With rev-vdW-DF2, we obtain for Ga$_{2}$In$_{2}$P$_{3}$Sb (space group P3m1, No. 156) a volume of 25.4 Å³/atom.
With GFN1-xTB (tight binding), we obtain for GeSi7 (space group P3m1) a volume of 22.3 Å³/atom.